First-principles data

- BaCu2Al intermetallic (space group R-3m), +0.75% axial strain in the [0001] direction: DFT-HSE06 lowest q = 0 optical phonon frequency ν_opt (minus sign if imaginary) 52.05 cm^-1
- Bi2 S2 Se1 (space group R-3m), uniaxially strained by +1.6% along [1-100], zero transverse strain: rVV10 lowest q = 0 optical phonon frequency ν_opt (minus sign if imaginary) 39.54 cm^-1
- ScTiCu4SiAl (space group P4/mmm): PET-OMAD-S (machine-learned potential) lowest q = 0 optical phonon frequency ν_opt (minus sign if imaginary) 47.13 cm^-1
- V2Mn intermetallic (space group I4/mmm), (110) biaxial strain, ε = -1%: PET-OMat-S (machine-learned potential) lowest q = 0 optical phonon frequency ν_opt (minus sign if imaginary) 223.3 cm^-1
- I1 Mg1 N1 Sr1 (space group P-6m2): DFT-PBEsol lowest q = 0 optical phonon frequency ν_opt (minus sign if imaginary) 43.42 cm^-1, mean electronic dielectric constant ε∞ 6.367, static refractive index n(0) averaged over directions 2.523
- Cd3ZnTe4 (space group Amm2): DFT-r2SCAN lowest q = 0 optical phonon frequency ν_opt (minus sign if imaginary) 29.12 cm^-1
- titanium selenide TiSe (space group P-6m2): PET-OMat-S (machine-learned potential) lowest q = 0 optical phonon frequency ν_opt (minus sign if imaginary) 264.3 cm^-1
- ordered Ge0.6Si0.4 (space group R-3m), (0001) biaxial strain, ε = +4.5%: Tersoff (force field) lowest q = 0 optical phonon frequency ν_opt (minus sign if imaginary) 63.70 cm^-1
- As1 Bi2 Y3 (space group P-3m1), constrained to the Y3PBi2 lattice: DFT-PBEsol lowest q = 0 optical phonon frequency ν_opt (minus sign if imaginary) 75.47 cm^-1
- ordered CaSe0.8Te0.2 (space group Immm): DFT-PBEsol lowest q = 0 optical phonon frequency ν_opt (minus sign if imaginary) 65.62 cm^-1, mean electronic dielectric constant ε∞ 6.083, static refractive index n(0) averaged over directions 2.466
- B1 Hf3 N2 (space group Immm), (001) biaxial strain, ε = -0.75%: DFT-r2SCAN lowest q = 0 optical phonon frequency ν_opt (minus sign if imaginary) 124.7 cm^-1
- NiAs-type SnCu (space group P63/mmc), strained +4.5% in shear between [0001] and [11-20]: PET-OMAD-S (machine-learned potential) lowest q = 0 optical phonon frequency ν_opt (minus sign if imaginary) 105.4 cm^-1
- hexagonal ZnTe (space group P63mc): DFT-PBEsol lowest q = 0 optical phonon frequency ν_opt (minus sign if imaginary) 39.58 cm^-1
- TaRh2Ni intermetallic (space group P4/mmm): DFT-r2SCAN lowest q = 0 optical phonon frequency ν_opt (minus sign if imaginary) 124.0 cm^-1
- BaGeF6 (space group R-3): PET-MAD-S 1.6 (machine-learned potential) lowest q = 0 optical phonon frequency ν_opt (minus sign if imaginary) 76.07 cm^-1
- ordered MoGe0.5Si1.5 (space group P4/nmm): DFT-PBEsol lowest q = 0 optical phonon frequency ν_opt (minus sign if imaginary) 162.5 cm^-1, phonon contribution to the basal-plane electrical resistivity at room temperature 20.64 μΩ-cm, ρph(300 K) along c 14.15 μΩ-cm, λe-ph 0.098, electronic mean free path ℓ at room temperature 30.99 nm